First-principles data

| Compound | Symmetry | Case | Method | Remark | Result |
|---|---|---|---|---|---|
| hexagonal La2O3 | P-3m1 | Si on La's site next to interstitial O, charge +2, spin 1/2, about Cs symmetry, nucleus: La with 7 O at 2.34 to 2.77 Å, 4.77 Å from the atom with the most spin | DD-PBE0 on HSE06 geometries | - | net spin on the atom (in its Voronoi cell) 0.001 electrons |
| monoclinic ZrO2 | - | V_O–Mg_Zr complex, charge -1, spin 1/2, on the O site with 3 Zr at a mean 2.09 Å, about C1 symmetry, nucleus: O with 2 Zr at 2.00 to 2.03 Å and 1 Mg at 2.13 Å, 3.62 Å from the atom with the most spin | hybrid DFT (HSE06) | - | principal ¹⁷O hyperfine value (smallest in size) -8.96 MHz; principal ¹⁷O hyperfine value (middle in size) -8.99 MHz; principal ¹⁷O hyperfine value (largest in size) -14.4 MHz; core-polarization part of the isotropic ¹⁷O hyperfine coupling 1.24 MHz |
| cation–anion codoped Pca2₁ ZrO2 (Sc on 6.25% of cation sites, H on 3.12% of anion sites) | - | fully relaxed (zero stress), one Zr30Sc2O62H2 SQS realization, single ferroelectric domain, Voigt axes 1 ∥ long lattice vector and 3 ∥ P counted from fluorite | hybrid DFT (HSE06) | not checked against measurements | elastic constant C11 347 GPa; elastic constant C22 391 GPa; elastic constant C33 391 GPa; elastic constant C23 128 GPa; elastic constant C13 99 GPa; elastic constant C12 131 GPa |
| (101) surface of α-cristobalite SiO2 with 4.9 Q³ silanols per nm² | - | reaction O-Si(SiCl3)Cl2* + N2H4 → O-Si(SiCl3)Cl(NHNH2)* + HCl (co-reactant's ligand exchange; following O-H* + Si2Cl6 → O-Si(SiCl3)Cl2* + HCl; the grafted Si is bonded to one O of the surface; SiCl3 = trichlorosilyl), calculated in a cell of 1.63 square nanometers | r²SCAN+rVV10 | the saddle covers only part of the step | H-Cl distance at the transition state (a bond that the reaction forms) 1.94 Å; Si-N distance at the transition state (a bond that the reaction forms) 1.88 Å; N-H distance at the transition state (a bond that the reaction breaks) 1.06 Å; Si-Cl distance at the transition state (a bond that the reaction breaks) 2.97 Å |
| In-Zn-O in the amorphous phase (In:Zn at. ratio 5:1) | - | O atom (bonded to 3 In; 3.75 Å from the defect) at interstitial H (charge -1; as a hydroxyl; nearest metals Zn at 2.2 Å, In at 2.4 Å, In at 2.5 Å, In at 2.7 Å and In at 3.1 Å) | DFT (r2SCAN) | not checked against measurements; a learned potential made the glass; the structure isn't a minimum in HSE06; it may ionize in a larger cell; metals trap two of the electrons, and in HSE06 such forms are almost never as stable as charge +1; includes a lasting rearrangement of the glass; without the cell's charged background, about 0.2 eV higher per unit of positive charge; with the core hole its sign may differ | initial-state O 1s binding-energy shift (relative to its element's mean in the defect-free film) -0.32 eV; initial-state O 1s binding-energy shift (relative to the same atom without the defect) 0.19 eV |
| am-InGaZnO4 | - | O atom (bonded to 1 In, 1 Ga and 2 Zn; 2.69 Å from the defect) at an O vacancy with one H 2.3 Å away (charge -1; as H on metal; the missing O was bonded to 1 In and 2 Ga; the metals nearest to the vacant site are Ga at 1.5 Å, Zn at 1.6 Å, Zn at 2.3 Å, Ga at 2.5 Å and Ga at 3.0 Å) | DFT (r2SCAN) | such values missed their lab check; a learned potential made the glass; metals trap two of the electrons, and in HSE06 such forms are almost never as stable as charge +1 | quadrupole coupling C_Q of ¹⁷O -2.34 MHz; field-gradient asymmetry η 0.36 |
| elementary step SiH2Cl2* → SiHCl2* + H* on the Si-precovered (7.6 per nm²) Si-terminated IrSi(011) surface, axes b < a < c | - | 1.57 nm² of surface per periodic cell | harmonic transition-state theory on RPBE//rev-vdW-DF2 | the reactant is unbound in this method, so this means little | log10 of the forward rate constant in s⁻¹ (200 °C) 9.1; log10 of the forward rate constant in s⁻¹ (300 °C) 9.5; log10 of the forward rate constant in s⁻¹ (400 °C) 9.8 |
| a bilayer of MoSSe (Se-Mo-S from the bottom) on MoSSe (S-Mo-Se from the bottom) midway between AbA BcB and AbA CaC stacking | - | at -2% biaxial strain, sites lettered from the bottom, anions in capitals | optB86b-vdW | not checked against measurements; sensitive to the choice of valence shells | energy relative to AbA BcB stacking 13.17 meV per unit cell; interlayer spacing between the facing atomic planes 3.368 Å |
| gaseous Zr(OMe)4(NH3) | - | name: amminetetramethoxozirconium | G0W0@ωB97X-D3(BJ)//ωB97X-D3(BJ) | not checked against measurements | binding energy of occupied level 7 (counted from the highest, with levels of like energy grouped) 14.7 eV; binding energy of occupied level 8 (counted from the highest, with levels of like energy grouped) 14.8 eV; binding energy of occupied level 9 (counted from the highest, with levels of like energy grouped) 15.0 eV; binding energy of occupied level 10 (counted from the highest, with levels of like energy grouped) 15.0 eV; binding energy of occupied level 11 (counted from the highest, with levels of like energy grouped) 15.2 eV; binding energy of occupied level 12 (counted from the highest, with levels of like energy grouped) 17.5 eV |
| β-Ga2O3 | - | Pb_Ga center, 6-coordinate Ga site, mean Ga–O bond length 2.00 Å, spin-only moments 0 μB (charge +1) and 1 μB (charge 0) | DFT (r2SCAN) | one charge is never the lowest (negative U) | mass-weighted displacement ΔQ between the charge states (+1/0) 2.39 amu^½ Å; largest displacement of an atom between the charge states (+1/0) 0.18 Å |
| ZrSiO4 | I41/amd | Pt migration by the interstitial mechanism, path: the lowest for long-range travel along one line, charge 0 | DFT (PBEsol) | a rival form or path lies close; not checked against measurements | lowest principal value of the saddle's elastic dipole less the ground state's orientation average (positive if it expands the crystal) -0.2 eV; middle principal value of the saddle's elastic dipole less the ground state's orientation average (positive if it expands the crystal) 0.6 eV; highest principal value of the saddle's elastic dipole less the ground state's orientation average (positive if it expands the crystal) 5.6 eV |
| hexagonal GaN | - | Ca_Ga–B_Ga complex, total magnetic moment 1 μB for q = 0 and 0 μB for q = -1 | hybrid DFT (HSE06) | such energies were too low in their lab check | vertical emission energy if radiative (electron capture at charge 0) 1.40 eV; vertical photoionization energy (electron release from charge -1) 2.86 eV; vertical emission energy if radiative (hole capture at charge -1) 0.35 eV; vertical photoionization energy (hole release from charge 0) 1.82 eV |
| RuAl | Pm-3m | randomly placed Hf atoms on Al sites, 2.8 per 100 lattice sites, or 6% of the Al sites | DFT (PBEsol) | - | typical distance from Hf to the nearest Hf 4.71 Å; typical distance from Hf to the nearest Al 2.97 Å; typical distance from Hf to the nearest Ru 2.64 Å; typical distance from Al to the nearest Al 2.96 Å; typical distance from Al to the nearest Ru 2.57 Å; typical distance from Ru to the nearest Ru 2.94 Å |
| bare Mo(110) | - | F atom (in C2H6FSi; bonded to Si, and to Mo of the surface) of reacted SiMe3F (split into C2H6FSi (on Mo) and CH3 (on Mo)), coverage 0.89 per nm² | r²SCAN on r²SCAN+rVV10 geometries | other products may be lower | Bader charge of F (ground state) -0.88 e; Bader charge of F (with the core hole, counting its charge) -0.12 e; adsorbate's gain of Bader electrons with the core hole (which overstates the charge transfer) 0.56 |
| cubic AlAs | F-43m, no. 216 | decohesion between adjacent (111) planes, cut with steps, periodic cell with sides 8.03 and 8.03 Å and included angle 60° | HSE06 on r²SCAN geometries | not checked against measurements; may depend on the slab's thickness | relaxed work of separation (both faces together, for the lowest structure found in r2SCAN) 1.969 J/m² |
| amorphous 1:2:1 indium-gallium-zinc oxide | - | O atom (bonded to 2 In and 2 Ga; 2.73 Å from the defect) at an O vacancy with two H 2.2 and 4.7 Å away (charge +2; as one H on metal and a hydroxyl; the missing O was bonded to 2 In, 1 Ga and 1 Zn; the metals nearest to the vacant site are Zn at 2.0 Å, Ga at 2.1 Å, In at 2.5 Å, In at 2.9 Å and Ga at 3.2 Å) | LAK on r²SCAN geometries | such values missed their lab check; a learned potential made the glass | quadrupole coupling C_Q of ¹⁷O -2.37 MHz |